{"compound": "otherwise Cl-covered Ge(001)-2×1", "system": "reaction SnCl2(g) → SnCl2* (addition to dangling bonds; the Sn atom bridges the two sites) at the two atoms of one dimer (bare Ge and bare Ge), 2.56 nm² cell", "method": "r2SCAN+rVV10", "d(Sn–Ge) in the product (shorter of the two new bonds) [Å]": 2.69, "bond length d_Sn–Ge in the reaction product (longer of two new bonds) [Å]": 2.70}